At the r2SCAN level, niobium(IV) oxide in P2₁/c (element: Li) shows a capacity on filling it with Li of 104 mAh/g.
At the derived from the filling of voids (a learned potential's choice of filling) level, LiV₂O₄ spinel (element: Li) shows a capacity on filling it with Li of 149 mAh/g.